First-principles data

At the RPBE//rev-vdW-DF2 level, IrCp(CO)2 adsorbed on Ir(211) precovered with 7.7 CO per nm² (1.82 nm² cell) (remark: the same calculation in rev-vdW-DF2 missed its lab check on clean surfaces; an adsorbate's ring lies on the surface, and has nearly left its metal; an adsorbed state may be short-lived) shows an Ead (negative = bound) of 0.72 eV.
According to optB88-vdW on rev-vdW-DF2 geometries, an ordered monolayer of the carboxylic acid C9H18O2 (R-COOH → RCOO* + H*, R = octyl, H* on a surface anion) on pristine AlN(10-10) (2-molecule cell, 4.32 molecules/nm²) (remark: not checked against measurements) has a reaction energy per molecule relative to the uncoated surface and gas-phase molecules (negative = favorable) of -4.94 eV.
According to r²SCAN, an O atom (bonded to 3 Ga; 2.73 Å from the defect) at an O vacancy (charge 0; the missing O was bonded to 3 Ga; nearest metals Ga at 1.6 Å, Ga at 1.7 Å, Ga at 1.8 Å, Ga at 3.2 Å and Ga at 3.4 Å) in amorphous-phase Ga2O3 (remark: not checked against measurements; a learned potential made the glass; with the core hole its sign may differ) has an initial-state O 1s core-level shift (CLS) from the mean O binding energy in the defect-free film of 0.33 eV and a change in the atom's initial-state O 1s binding energy on introducing the defect of -0.07 eV.
According to r²SCAN, Ag on Al's site in α-Al2O3 (R-3c) (net spin 1 μB at charge -1 and 0 μB at charge -2) (remark: such energies were too low in their lab check) has a classical (Franck-Condon) emission energy for radiative electron capture at charge -1 of 2.63 eV, an E_opt (vertical), electron photoionization to the conduction band from charge -2 of 5.34 eV, a classical (Franck-Condon) emission energy for radiative hole capture at charge -2 of 1.81 eV and a Franck-Condon photoionization energy for hole release from charge -1 of 4.52 eV.
At the BEEF-vdW on rev-vdW-DF2 geometries level, an ordered monolayer of the carboxylic acid C7HF5O2 (R-COOH → RCOO* + H*, R = pentafluorophenyl, H* on a surface anion) on unpassivated (110) face of rutile-structured SnO2 (2-molecule cell, 3.11 molecules/nm²) (remark: not checked against measurements; sensitive to the slab's thickness) shows a reaction energy per molecule relative to the uncoated surface and gas-phase molecules (negative = favorable) of -2.40 eV.
At the r2SCAN+rVV10 level, the etch step F2(g) → 2 F (together on a further Ge), with the surface's Ge-Ge parted (the first reaction of F2 near the Ge-Ge dimer bond of (*Ge)2(*GeH)GeF) on Ge(100)-(2×1):H with one H per dimer atom (1.28 nm² surface cell) (remark: not checked against measurements) shows an energy of the product state with respect to the non-interacting reactants of -4.22 eV.
According to r2SCAN+rVV10, a C atom (in C6H5CoO; bonded to H, 2 C and Co, and to Ti of the surface) of the adsorbed product of the step CoCp(CO)2 → Co(C5H5)(CO)* + CO* on clean Ti(0001) (surface concentration Γ = 0.84 nm⁻²) (remark: the product may have lower forms) has a d(C–H) of 1.10 Å, a shortest C–C bond length of 1.43 Å, a d_max(C–C) of 1.44 Å, a d(C–Co) of 2.05 Å, a C–Ti bond length to the surface of 2.68 Å and a height z (z = 0 at the top heavy atom of the adsorbate-free surface) of 2.7 Å.
At the r²SCAN level, interstitial Pt in wurtzite ZnO (P63mc) (in the lowest form on its migration path) (remark: a rival form or path lies close; the supercell may bias an open shell's anisotropy; not checked against measurements) shows a lowest principal elastic dipole moment at charge +1 and EF = Ev (positive sign: defect expands the lattice) of 17.5 eV, a middle eigenvalue of the elastic dipole tensor, charge state +1, EF at the valence band maximum (positive for lattice expansion) of 18.7 eV and an elastic dipole tensor, max. principal value (q = +1, EF at VBM, > 0 for expansion) of 26.1 eV.
At the PBEsol on r2SCAN geometries level, In_Al in AlV2C (P6_3/mmc) (remark: not checked against measurements) shows a solution energy of In relative to bulk In and bulk Al of 0.74 eV.
According to rev-vdW-DF2, an ordered monolayer of the thiol C11H24OS (R-SH → RS* + ½ H2, R = 11-hydroxyundecyl) on clean Ta(110) (2-molecule cell, 3.72 molecules/nm²) has a N_gauche in the tails of 0 per cell, an average number of bonds between adsorbate and surface, Nb of 4 per molecule and an average S–Ta bond length (molecule–surface) of 2.58 Å.
At the RPBE//rev-vdW-DF2 level, the CH3CH(CH3)OH* → CH3CH(CH3)O* + H* step on an Ru(0001) slab with 1.9 chd per nm² already adsorbed (1.59 nm² cell, chd: 1,3-cyclohexadiene) (remark: the clean surface's cell may differ in width) shows a ΔEa,app (covered − clean), with gas-phase reference states of 0.13 eV.
At the HSE06 ΔSCF on r2SCAN+rVV10 geometries level, a Si atom (in C2H6ClSi; bonded to 2 C and Cl, and to O of the surface) of reacted SiMe2Cl2 (split into C2H6ClSi (on Hf and O) and Cl (on Hf)) on clean m-HfO2(-111) (surface concentration Γ = 0.76 nm⁻²) (remark: its lab check passed, but had no case like this; other products may be lower) shows a Si 2p3/2 BE (vs. E_vac of the adsorbate-free surface, one-point calibration to experiment) of 107.29 eV.
At the r2SCAN+rVV10 level, a shorted capacitor of wurtzite Al0.67Sc0.33N (0001) between Ti-ended TiN(111) electrodes (8 cation planes thick, ordered alloy with zigzag chains of the rarer cation, rock-salt TiN strained to fit the film, abrupt single-domain model, with Mo in place of the metal of the electrode's first plane at its top interface, polarized away from the top interface, at the interface that the polarization points away from) (remark: not checked against measurements; the electrode is strained by up to 5.6%; an electrode reconstructed) shows a surface density of contacts between the film's N and the electrode's Mo of 25.3 per nm², a closest N(film)···Mo(electrode) contact of 2.27 Å, an average contact length d_avg from nitrogen in the film to molybdenum in the electrode of 2.34 Å, a surface density of contacts between the film's Al and the electrode's Mo of 14.5 per nm², a closest Al(film)···Mo(electrode) contact of 2.64 Å and an average contact length d_avg from aluminum in the film to molybdenum in the electrode of 2.86 Å.
According to r2SCAN-D4//ωB97X-D3(BJ), the gas-phase dissociative ionization e⁻ + Ti(SiMe3)(OMe)3 → Ti(SiMe3)(OMe)2⁺ (rearranged) + OCH3 + 2 e⁻ (remark: not checked against measurements) has a thermochemical onset at 0 K of 10.15 eV.
According to r2SCAN+rVV10, a zero-bias junction of FE ZrO2(001) (Pca2_1) with N-terminated HfN(111) on both sides (monodomain film of 8 cation layers, rocksalt HfN electrodes strained to the film lattice, sharp interfaces, P relative to cubic fluorite) (remark: not checked against measurements; an electrode reconstructed) has an E⊥ in the film (normal to the film plane, negative if opposing P) of 0.4 MV/cm.
According to HSE06//r2SCAN+rVV10, hydroxylated, reconstructed tetragonal SrTiO3(001) with a SrO termination, twofold Sr-bridging OH and lattice OH, after adsorbing 1.7 HCl per nm² (1.21 nm² surface cell) (remark: a rebuilt layer, which a real surface needn't reach) has a HOMO level of the slab's upper half relative to vacuum of -6.59 eV and an E_CBM − E_vac for the slab's top half of -2.84 eV.
According to ωB97X-D3(BJ), the gas-phase ligand exchange Mo(CH2CHCH2)Cp(CO)2 + SiH3N(CH3)2 → Mo(N(CH3)2)Cp(CO)2 + SiH3CH2CHCH2 has a ΔS‡ (298 K, 1 bar, singlet path, vs. separated reactants) of -222.2 J/(mol K) and a ZPE correction to the singlet barrier height measured from the isolated reactants of 8.2 kJ mol⁻¹.
At the LAK on r2SCAN geometries level, β-Ga2O3 (space group C2/m) doped with 3.2×10²¹ cm⁻³ Bi (8.33% substitution on the Ga sublattice) (periodic supercell, dopant charge state q = 0, site next to 6 O, undoped r2SCAN cell parameters, SOC not included) (remark: not checked against measurements; the conduction band edge is ill-defined) shows a shift of the lowest split CBM level upon doping of -2.373 eV, a spectral weight of the lowest level of the split conduction band edge of 35 %, a shift of the second-lowest split CBM level upon doping of 0.730 eV and a spectral weight of the second-lowest CBM-derived level of 60 %.
According to r2SCAN+rVV10//rev-vdW-DF2, the reaction Mo(CH2CHCH2)Cp(CO)2* → MoCp(CO)2* + CH2CHCH2* on Mo(321) precovered with 1.8 CH2CHCH2 per nm² (surface cell area 1.67 nm²) (remark: the same calculation in rev-vdW-DF2 missed its lab check on clean surfaces' barriers; the barrier may be far too high, as the path may not begin at the reactant's lowest pose; the layer rearranges into a higher form than its reference, and a lower one may exist; the search may have missed a lower arrangement of the layer; the saddle is mainly another motion than the bond's breaking) has a transition-state level on the energy profile, with the gas-phase reactant as zero of -4.78 eV.
According to HSE, the (Li_Ga–S_N) defect complex in GaN (minimum-energy configuration at every charge state) (remark: its two charges lie on unlike sites or axes; not checked against measurements) has a charge-state transition level (0/-) referenced to the VBM of 0.82 eV, a rate of change with pressure of ET − EV for the (0/-1) level of -7 meV/GPa and a pressure coefficient of the depth of the (0/-1) charge transition level below the conduction band edge of 45 meV/GPa.
At the PBE0-D3(BJ)//ωB97X-D3(BJ) level, the reactant complex of the gas-phase abstraction MoH2(EtCp)2 + NH2 → MoH(EtCp)2 + NH3 (S = 1/2) (remark: not checked against measurements) shows a H(298 K) − ΣH(free reactants, 298 K) of -16.1 kJ mol⁻¹.
According to r2SCAN+rVV10, the reaction Si-O + CH3OH → Si-OCH3 + H-O of one molecule with one Si-O bond in methylated silica glass (SiCOH) with equal numbers of methyl groups and Si atoms (simulation cell Si22C22O33H66) (product of the attack on Si with 3 O and 1 C neighbours, at one 1.63 Å bond chosen for a low-lying transition state, the departing O joined to 2 Si at 132° to the bond) (remark: the glass is a bond-switching model) has a Si–O distance (attacked atom to leaving atom) of 3.60 Å, a d(Si–O) between the attacked atom and the O from the molecule of 1.65 Å, a distance between the O of the molecule and the transferred H of 1.83 Å and a d(O_leaving–H_transferred) of 0.97 Å.
At the GGA-PBEsol level, InAs (F-43m) (in compression along [111], other stresses relaxed) shows a compressive Cauchy stress at a compressive strain of 12% of 9.13 GPa, a compressive Cauchy stress at a compressive strain of 14% of 10.1 GPa, a compressive Cauchy stress at a compressive strain of 16% of 11.1 GPa and a compressive Cauchy stress at a compressive strain of 18% of 11.6 GPa.
According to LAK on r2SCAN geometries, an O atom (bonded to 1 In, 1 Ga and 2 Zn; 3.70 Å from the defect) at interstitial H (charge -1; as a hydroxyl; nearest metals Ga at 2.5 Å, In at 2.6 Å, Zn at 2.6 Å, Zn at 3.0 Å and In at 3.1 Å) in amorphous oxide with a metal composition of In:Ga:Zn = 3:2:1 (remark: such values missed their lab check; a learned potential made the glass; it may ionize in a larger cell; metals trap two of the electrons, and in HSE06 such forms are almost never as stable as charge +1; includes a lasting rearrangement of the glass) has a nuclear quadrupole coupling constant C_Q of ¹⁷O of 2.35 MHz.